DFT results

Crystal  Symmetry  System  Theory  Result
defect chalcopyrite mercury selenogallate  -  +3% uniaxial strain along [001]  PET-OMat-S (machine-learned potential)  strain energy Es 2.274 meV per atom; uniaxial stress (tension positive) 0.931 GPa
Ca2TiSnPN3  #6  +1.2% biaxial strain in the (001) plane  r2SCAN  strain energy Es 2.597 meV per atom; average in-plane normal stress (+ tensile, − compressive) 2.403 GPa
ordered GeS0.5Te0.5  #160  -0.75% biaxial strain in the (0001) plane  optB86b-vdW  strain energy Es 0.864 meV per atom; average in-plane normal stress (+ tensile, − compressive) -0.762 GPa
Fe2AlB2 MAB phase  -  +2.4% uniaxial strain along [100]  CHGNet 0.3.0 (machine-learned potential)  strain energy Es 2.325 meV per atom; uniaxial stress (tension positive) 3.244 GPa